Relaxed structures from a DFT study of Mg on Zn's site at the perfect screw dislocation in ZnS (F-43m)

They can include metastable forms and reference structures, such as a clean host or a free molecule. Learned potentials proposed many of the starting structures, and made any amorphous part.

The defect in the dipole's cell (MgS288Zn287, charge -2), relaxed in r2SCAN:
576
Lattice="20.1315 -18.6379 1.9058 19.5898 18.6379 -1.9058 0 0 15.2456" pbc="T T T"
Zn 27.185 9.748 -0.753
Zn 24.97 6.65 -0.662
Zn 13.947 9.658 -0.683
S 24.976 8.98 -0.608
S 13.949 11.984 -0.633
S 22.775 5.852 -0.539
Zn 18.359 6.575 -0.527
S 18.362 8.907 -0.537
Zn 20.557 9.706 -0.512
S 20.549 12.037 -0.397
Zn 16.137 12.772 -0.438
Zn 22.743 12.838 -0.434
S 16.103 15.094 -0.191
S 22.696 15.166 -0.206
Zn 18.28 15.904 -0.136
S 1.881 -0.381 0.161
Zn 4.062 0.427 0.213
Zn 37.18 0.353 0.24
Zn 25.156 -2.659 0.275
S 34.997 -0.457 0.325
Zn 11.918 -2.742 0.396
S 8.471 -0.349 0.407
S 4.03 2.752 0.44
S 29.677 -3.448 0.548
Zn 32.727 3.448 0.629
Zn 6.222 3.538 0.615
Zn 30.532 0.344 0.704
S 6.223 5.867 0.664
Zn 29.661 -5.774 0.786
S 30.522 2.681 0.832
S 32.714 5.786 0.778
Zn 8.433 6.612 0.885
Zn 28.294 6.62 1.015
Zn 10.634 9.713 0.953
Zn 9.795 -5.759 1.119
S 10.654 2.682 1.063
S 12.851 5.782 1.123
S 28.289 8.955 1.126
Zn 10.635 0.351 1.167
S 26.078 5.89 1.229
S 15.057 8.884 1.236
S 7.591 -6.554 1.304
Zn 12.862 3.444 1.27
Zn 26.071 3.566 1.268
Zn 15.054 6.552 1.283
Zn 23.866 9.742 1.317
S 9.806 -3.429 1.355
S 28.383 -0.366 1.428
S 17.285 2.682 1.447
S 19.472 5.814 1.385
Zn 21.667 6.613 1.371
S 21.669 8.945 1.387
Zn 17.252 9.672 1.366
Zn 31.788 -2.742 1.505
S 23.886 2.754 1.461
Zn 19.476 3.482 1.494
S 17.247 12.001 1.464
S 23.86 12.073 1.45
Zn 19.436 12.803 1.522
Zn 5.293 -2.662 1.634
S 15.129 -0.458 1.573
S 21.722 -0.385 1.738
Zn 17.311 0.351 1.66
Zn 23.899 0.426 1.689
S 19.393 15.129 1.748
Zn 21.577 15.937 1.729
S 19.661 -3.511 2.061
Zn 15.253 -2.763 2.074
Zn 21.845 -2.704 2.083
S 5.168 -0.355 2.102
S 38.306 -0.416 2.116
Zn 0.768 0.391 2.089
S 26.287 -3.44 2.231
Zn 19.749 -15.156 2.316
S 17.517 -6.637 2.345
Zn 19.705 -5.837 2.287
S 13.084 -3.556 2.308
Zn 28.473 -2.63 2.303
Zn 33.85 0.309 2.281
Zn 7.344 0.447 2.315
S 17.558 -15.954 2.361
S 19.744 -12.823 2.423
Zn 21.938 -12.026 2.437
S 21.941 -9.694 2.422
Zn 17.523 -8.966 2.442
S 24.133 -6.567 2.36
Zn 15.326 -12.084 2.525
Zn 24.139 -8.9 2.491
Zn 13.105 -5.87 2.548
Zn 26.337 -5.78 2.475
S 31.677 -0.519 2.488
S 33.832 2.652 2.504
S 7.334 2.769 2.532
S 15.328 -9.752 2.572
S 28.56 -9.69 2.682
S 30.767 -6.592 2.738
Zn 31.612 6.588 2.71
Zn 29.41 3.499 2.778
S 9.54 5.817 2.82
Zn 10.904 -8.916 2.856
Zn 9.539 3.48 2.925
S 29.408 5.833 2.89
S 11.74 8.913 2.889
S 10.903 -6.582 2.979
Zn 11.745 6.578 3.002
Zn 13.947 9.657 3.129
Zn 27.185 9.747 3.06
Zn 32.968 -5.874 3.167
Zn 6.473 -5.78 3.242
S 11.806 -0.517 3.218
S 13.97 2.652 3.208
S 27.19 2.845 3.163
S 16.164 5.78 3.205
Zn 24.974 6.645 3.157
S 24.977 8.976 3.207
S 13.948 11.984 3.179
Zn 16.165 3.445 3.331
S 22.777 5.851 3.274
Zn 18.359 6.574 3.284
S 18.362 8.907 3.274
Zn 20.557 9.706 3.299
S 32.95 -3.561 3.406
Zn 8.595 -2.617 3.409
Zn 13.98 0.309 3.43
Mg 27.213 0.44 3.398
S 20.589 2.718 3.412
Zn 22.78 3.52 3.365
S 20.549 12.037 3.415
Zn 16.137 12.771 3.374
Zn 22.743 12.837 3.377
S 6.421 -3.445 3.492
Zn 35.119 -2.763 3.639
S 18.436 -0.418 3.597
S 24.954 -0.381 3.629
Zn 20.619 0.39 3.626
S 16.102 15.094 3.621
S 22.696 15.166 3.606
Zn 18.28 15.903 3.676
Zn 18.547 -2.736 3.945
S 16.369 -3.544 3.999
S 22.956 -3.488 4.019
S 1.881 -0.381 3.973
Zn 4.062 0.426 4.025
Zn 25.141 -2.68 4.093
S 34.999 -0.458 4.138
Zn 37.181 0.352 4.052
S 20.863 -15.918 4.209
S 20.815 -6.607 4.206
Zn 16.406 -5.866 4.246
Zn 23.009 -5.813 4.245
Zn 11.917 -2.742 4.208
S 8.471 -0.349 4.218
Zn 16.437 -15.193 4.289
Zn 23.053 -15.119 4.256
S 23.048 -12.788 4.346
Zn 18.63 -12.065 4.336
S 18.632 -9.732 4.346
Zn 20.826 -8.937 4.321
S 4.03 2.752 4.252
S 16.434 -12.858 4.415
S 25.249 -9.669 4.413
S 14.218 -6.65 4.442
S 27.452 -6.56 4.412
S 29.673 -3.443 4.367
Zn 32.72 3.44 4.441
Zn 6.222 3.537 4.427
Zn 25.247 -12.001 4.461
Zn 14.219 -8.976 4.491
S 6.223 5.867 4.475
Zn 27.456 -8.896 4.56
Zn 29.659 -5.77 4.598
Zn 30.51 0.337 4.551
S 30.508 2.673 4.643
S 32.71 5.78 4.589
S 12.013 -9.716 4.732
Zn 8.432 6.612 4.697
Zn 28.294 6.617 4.826
Zn 10.634 9.715 4.765
Zn 9.795 -5.759 4.931
S 10.654 2.682 4.875
S 12.851 5.782 4.935
S 28.289 8.952 4.938
Zn 10.635 0.351 4.978
S 15.057 8.884 5.048
S 7.591 -6.555 5.116
Zn 12.862 3.444 5.082
Zn 26.075 3.558 5.099
S 26.079 5.883 5.054
Zn 15.054 6.552 5.094
Zn 23.866 9.741 5.129
S 9.806 -3.43 5.166
S 19.471 5.814 5.197
Zn 21.666 6.613 5.182
S 21.668 8.945 5.198
Zn 17.252 9.671 5.177
Zn 31.786 -2.746 5.318
S 17.284 2.682 5.258
S 23.887 2.752 5.276
Zn 19.476 3.482 5.305
S 17.247 12.001 5.276
S 23.859 12.073 5.262
Zn 19.436 12.803 5.333
Zn 5.294 -2.663 5.446
S 15.129 -0.458 5.385
S 28.359 -0.397 5.372
Zn 17.311 0.351 5.472
Zn 23.892 0.426 5.521
Zn 21.577 15.938 5.54
S 21.717 -0.386 5.562
S 19.393 15.129 5.559
S 19.658 -3.513 5.873
Zn 15.253 -2.764 5.886
Zn 21.842 -2.705 5.895
S 5.168 -0.355 5.913
S 38.306 -0.417 5.928
Zn 0.768 0.391 5.901
S 26.284 -3.455 6.042
Zn 19.749 -15.156 6.127
Zn 19.704 -5.839 6.099
S 13.084 -3.557 6.12
Zn 28.473 -2.65 6.146
Zn 33.855 0.309 6.093
Zn 7.344 0.447 6.126
S 17.557 -15.955 6.173
S 19.743 -12.824 6.235
Zn 21.937 -12.028 6.249
S 21.939 -9.696 6.234
S 17.515 -6.639 6.156
S 24.129 -6.573 6.172
Zn 15.323 -12.087 6.337
Zn 17.521 -8.968 6.254
Zn 24.137 -8.904 6.303
Zn 26.332 -5.788 6.286
S 31.685 -0.522 6.307
S 33.83 2.652 6.314
S 7.334 2.769 6.344
S 15.326 -9.755 6.384
Zn 13.104 -5.871 6.36
S 28.56 -9.69 6.494
Zn 31.604 6.578 6.522
S 30.765 -6.59 6.55
Zn 29.396 3.478 6.595
S 9.54 5.818 6.632
Zn 10.903 -8.917 6.668
Zn 9.539 3.481 6.736
S 29.398 5.815 6.702
S 11.74 8.913 6.701
S 10.902 -6.584 6.791
Zn 11.745 6.578 6.813
Zn 13.947 9.657 6.94
Zn 27.185 9.746 6.871
Zn 32.967 -5.875 6.979
S 11.806 -0.517 7.03
S 13.97 2.652 7.02
S 27.189 2.763 6.986
S 16.163 5.78 7.016
Zn 24.971 6.647 6.973
S 24.976 8.977 7.02
S 13.949 11.984 6.99
Zn 6.473 -5.781 7.054
Zn 16.165 3.445 7.142
S 22.775 5.852 7.087
Zn 18.359 6.574 7.095
S 18.362 8.907 7.085
Zn 20.557 9.706 7.111
S 32.949 -3.561 7.219
Zn 8.595 -2.617 7.22
Zn 13.98 0.309 7.241
Zn 27.197 0.441 7.231
S 20.588 2.719 7.225
Zn 22.778 3.521 7.178
S 20.549 12.037 7.226
Zn 16.138 12.771 7.185
Zn 22.743 12.837 7.189
S 6.421 -3.446 7.304
S 18.433 -0.419 7.411
S 25.02 -0.359 7.432
Zn 20.613 0.391 7.445
S 16.103 15.094 7.432
S 22.696 15.165 7.417
Zn 35.119 -2.764 7.451
Zn 18.281 15.904 7.487
S 16.369 -3.545 7.811
S 22.964 -3.476 7.829
Zn 18.546 -2.737 7.757
S 1.881 -0.381 7.784
Zn 4.062 0.426 7.836
Zn 25.153 -2.667 7.896
Zn 37.181 0.352 7.864
S 20.863 -15.919 8.02
S 20.818 -6.603 8.018
Zn 11.917 -2.743 8.019
S 34.999 -0.458 7.951
S 8.471 -0.349 8.03
Zn 16.436 -15.193 8.1
Zn 23.053 -15.12 8.067
Zn 18.629 -12.064 8.148
Zn 20.827 -8.934 8.132
Zn 16.405 -5.868 8.058
Zn 23.012 -5.805 8.055
S 4.03 2.752 8.064
S 16.434 -12.858 8.227
S 23.048 -12.789 8.158
S 18.632 -9.731 8.158
S 25.249 -9.669 8.225
S 27.451 -6.561 8.225
S 29.669 -3.442 8.185
Zn 6.222 3.538 8.238
Zn 25.247 -12.002 8.273
Zn 14.215 -8.98 8.303
S 14.217 -6.653 8.254
Zn 32.722 3.443 8.252
S 6.223 5.867 8.287
Zn 27.456 -8.897 8.373
Zn 29.657 -5.772 8.412
Zn 30.498 0.349 8.355
S 32.71 5.782 8.401
S 12.009 -9.724 8.543
S 30.513 2.68 8.457
Zn 8.433 6.612 8.508
Zn 28.292 6.613 8.638
Zn 10.634 9.716 8.576
Zn 9.795 -5.76 8.742
S 10.654 2.682 8.686
S 12.851 5.782 8.746
S 28.288 8.949 8.749
Zn 10.634 0.35 8.79
S 7.591 -6.556 8.928
Zn 12.862 3.443 8.893
Zn 26.08 3.538 8.905
S 26.082 5.867 8.859
Zn 15.053 6.552 8.905
S 15.057 8.884 8.859
Zn 23.865 9.742 8.942
S 9.806 -3.43 8.978
S 19.47 5.815 9.008
Zn 21.665 6.613 8.995
S 21.668 8.945 9.01
Zn 17.252 9.672 8.989
Zn 31.787 -2.741 9.129
S 28.334 -0.352 9.131
S 17.284 2.682 9.07
S 23.887 2.751 9.086
Zn 19.475 3.483 9.117
S 17.248 12.001 9.087
S 23.859 12.073 9.074
Zn 19.437 12.803 9.144
S 15.128 -0.458 9.197
Zn 5.294 -2.663 9.257
Zn 17.31 0.351 9.286
Zn 23.916 0.426 9.32
S 21.735 -0.383 9.368
S 19.394 15.129 9.371
Zn 21.577 15.938 9.351
S 19.662 -3.51 9.684
Zn 15.253 -2.764 9.698
Zn 21.846 -2.703 9.705
S 5.168 -0.355 9.725
S 38.307 -0.416 9.74
Zn 0.768 0.392 9.712
Zn 19.748 -15.156 9.938
Zn 19.705 -5.837 9.91
S 13.084 -3.558 9.931
S 26.281 -3.448 9.851
Zn 28.455 -2.618 9.938
Zn 33.846 0.31 9.902
Zn 7.344 0.447 9.938
S 17.557 -15.955 9.984
S 19.743 -12.823 10.046
S 21.94 -9.694 10.045
S 17.517 -6.637 9.968
S 24.131 -6.569 9.983
Zn 15.323 -12.086 10.149
Zn 21.938 -12.027 10.06
Zn 17.521 -8.967 10.066
Zn 24.138 -8.901 10.114
Zn 26.334 -5.784 10.098
S 31.672 -0.519 10.113
S 33.831 2.653 10.126
S 15.326 -9.754 10.196
Zn 13.104 -5.872 10.171
S 7.334 2.769 10.155
S 28.56 -9.69 10.306
Zn 31.605 6.58 10.334
S 30.766 -6.589 10.362
Zn 29.398 3.481 10.408
S 9.54 5.818 10.443
Zn 10.903 -8.919 10.479
Zn 9.539 3.48 10.548
S 29.399 5.818 10.514
S 11.741 8.912 10.511
S 10.902 -6.586 10.602
Zn 11.746 6.577 10.624
Zn 27.184 9.745 10.682
Zn 32.968 -5.873 10.79
S 11.805 -0.518 10.841
S 13.969 2.652 10.831
S 27.192 2.77 10.799
S 16.163 5.78 10.827
Zn 24.974 6.64 10.778
S 24.977 8.972 10.829
Zn 13.947 9.658 10.751
S 13.949 11.984 10.801
Zn 6.473 -5.781 10.865
S 22.776 5.851 10.897
Zn 18.358 6.575 10.907
S 18.362 8.908 10.897
Zn 20.556 9.707 10.922
S 32.949 -3.559 11.028
Zn 8.595 -2.618 11.032
Zn 27.2 0.45 11.023
S 20.589 2.719 11.035
Zn 16.164 3.446 10.953
Zn 22.779 3.52 10.988
S 20.549 12.037 11.038
Zn 16.138 12.772 10.997
Zn 22.742 12.839 11
S 6.421 -3.446 11.115
Zn 13.978 0.309 11.053
S 18.44 -0.417 11.22
S 25.025 -0.355 11.241
S 16.103 15.094 11.243
S 22.696 15.167 11.228
Zn 35.119 -2.763 11.262
Zn 20.623 0.391 11.251
Zn 18.281 15.904 11.298
S 16.371 -3.544 11.622
S 22.967 -3.474 11.641
Zn 18.548 -2.735 11.568
S 1.881 -0.381 11.596
Zn 4.062 0.427 11.647
Zn 25.154 -2.662 11.708
Zn 37.18 0.353 11.674
S 20.863 -15.918 11.831
S 20.82 -6.602 11.829
Zn 11.917 -2.743 11.83
S 34.997 -0.457 11.758
S 8.47 -0.349 11.841
Zn 16.437 -15.192 11.911
Zn 23.053 -15.119 11.878
Zn 20.828 -8.933 11.944
Zn 16.406 -5.867 11.87
Zn 23.014 -5.803 11.867
S 4.03 2.753 11.875
S 16.434 -12.857 12.038
S 23.049 -12.787 11.969
Zn 18.63 -12.063 11.959
S 18.633 -9.73 11.969
S 25.25 -9.667 12.036
S 27.452 -6.558 12.036
S 29.67 -3.434 11.988
Zn 6.222 3.538 12.05
Zn 25.247 -12 12.084
Zn 14.216 -8.979 12.114
S 14.218 -6.652 12.065
Zn 32.724 3.445 12.064
S 6.223 5.868 12.098
Zn 27.456 -8.894 12.184
Zn 29.658 -5.764 12.221
Zn 30.496 0.351 12.161
S 32.711 5.784 12.212
S 30.515 2.683 12.269
Zn 8.433 6.613 12.32
S 12.01 -9.723 12.354
Zn 28.293 6.615 12.45
Zn 10.634 9.714 12.386
S 10.654 2.682 12.497
Zn 9.795 -5.761 12.553
Zn 10.634 0.35 12.601
S 12.851 5.782 12.558
S 28.288 8.951 12.561
S 7.59 -6.557 12.739
Zn 12.862 3.444 12.705
Zn 26.08 3.543 12.715
S 26.082 5.872 12.669
Zn 15.053 6.553 12.717
S 15.057 8.884 12.671
Zn 23.865 9.743 12.749
S 9.806 -3.431 12.789
S 19.47 5.815 12.819
Zn 21.665 6.613 12.804
S 21.668 8.945 12.82
Zn 17.252 9.672 12.801
Zn 31.785 -2.746 12.939
S 28.333 -0.353 12.919
S 17.283 2.682 12.88
S 23.888 2.753 12.897
Zn 19.474 3.483 12.927
S 17.247 12.001 12.899
S 23.859 12.074 12.883
S 15.128 -0.458 13.007
Zn 19.436 12.803 12.956
Zn 5.293 -2.662 13.068
Zn 17.31 0.352 13.094
Zn 23.92 0.429 13.13
S 21.739 -0.382 13.178
S 19.393 15.129 13.182
Zn 21.577 15.938 13.163
S 19.664 -3.509 13.496
Zn 15.253 -2.763 13.509
Zn 21.848 -2.701 13.517
S 5.168 -0.355 13.536
Zn 0.768 0.392 13.523
S 38.306 -0.416 13.55
Zn 19.749 -15.155 13.749
Zn 19.707 -5.836 13.722
S 13.084 -3.557 13.742
S 26.283 -3.445 13.663
Zn 28.459 -2.619 13.745
Zn 33.854 0.313 13.712
Zn 7.344 0.447 13.749
S 17.558 -15.954 13.795
S 17.518 -6.636 13.779
S 24.132 -6.567 13.794
S 19.744 -12.823 13.857
Zn 21.938 -12.026 13.871
S 21.941 -9.693 13.856
Zn 17.522 -8.966 13.877
Zn 24.139 -8.9 13.925
Zn 26.335 -5.781 13.909
S 31.679 -0.517 13.914
S 33.834 2.655 13.937
Zn 15.324 -12.085 13.96
S 15.327 -9.752 14.007
Zn 13.104 -5.871 13.982
S 7.334 2.769 13.967
S 28.56 -9.689 14.116
Zn 31.606 6.582 14.146
S 30.767 -6.592 14.169
Zn 29.402 3.483 14.221
Zn 10.903 -8.918 14.29
S 9.54 5.818 14.254
S 29.4 5.821 14.326
S 11.741 8.912 14.323
S 10.902 -6.584 14.413
Zn 9.539 3.481 14.359
Zn 11.746 6.578 14.436
Zn 32.968 -5.873 14.601
S 13.97 2.652 14.642
S 27.193 2.776 14.608
S 16.163 5.78 14.639
Zn 6.473 -5.78 14.676
S 11.806 -0.517 14.652
S 32.95 -3.559 14.839
Zn 8.594 -2.617 14.843
Zn 27.206 0.455 14.812
S 20.587 2.72 14.845
Zn 16.165 3.445 14.765
Zn 22.778 3.521 14.798
S 6.42 -3.445 14.927
Zn 13.98 0.309 14.864
S 18.435 -0.418 15.029
Zn 35.12 -2.762 15.072
S 25.029 -0.351 15.054
Zn 20.616 0.391 15.056
S 16.37 -3.544 15.433
Zn 18.547 -2.736 15.379
S 22.969 -3.472 15.453
S 20.863 -15.918 15.643
S 20.821 -6.601 15.64
Zn 16.439 -15.191 15.722
Zn 23.053 -15.119 15.69
Zn 16.406 -5.866 15.68
Zn 23.015 -5.802 15.679
S 16.436 -12.856 15.849
S 23.049 -12.787 15.78
Zn 18.631 -12.063 15.77
S 18.634 -9.73 15.78
S 25.25 -9.668 15.847
Zn 20.829 -8.932 15.755
S 27.452 -6.558 15.847
Zn 25.247 -12 15.896
Zn 14.216 -8.978 15.926
S 14.218 -6.652 15.876
Zn 27.456 -8.895 15.995
S 12.01 -9.721 16.166
